Simulation summary

Compound  Space group  System  Method  Remark  Result
Zn2Cd3Se2Te3  R3m  -  r²SCAN  -  CBM effective mass 0.10 m_e
RuTlCsBr6  P4_2/mmc  -  PET-OMat-S (machine-learned potential)  -  formation energy per atom -0.92 eV atom⁻¹
WCrB4  P6/mmm  -  PBEsol  -  formation energy per atom -0.26 eV atom⁻¹
LaNi4Si  Cmmm  -  AM05  -  volume 13.8 Å³/atom
CsBe4As3  P4/mmm  -  revTPSS  -  volume 18.6 Å³/atom
Ir6CoSi7  P4/mmm  -  PBEsol  -  volume 12.7 Å³/atom
nickel selenite  Pnma  -4.5% (001) biaxial strain, out-of-plane dimension fixed  r²SCAN+rVV10  not the ground state  calculated band gap 2.27 eV
GaB4N2P3  R3m  -  GFN1-xTB (tight binding)  -  volume 11.2 Å³/atom
GaRh  P2_13  under biaxial strain of +1% in the (001) plane  optPBE-vdW  -  E_strained − E_unstrained 1.952 meV per atom; direction-averaged in-plane stress σip (positive for tension) 2.348 GPa
GaAlS2Se  Cmc2_1  under biaxial strain of +0.8% in the (010) plane  mTASK  -  hole effective mass mh* harmonically averaged over directions 0.988 m_e
Si3C2Ge  C222  at 6 GPa  r²SCAN  -  calculated band gap 0.00 eV
Mo2Lu2C3  C2/m  under biaxial strain of -1.5% in the (001) plane  PET-OMat-S (machine-learned potential)  -  volume 13.9 Å³/atom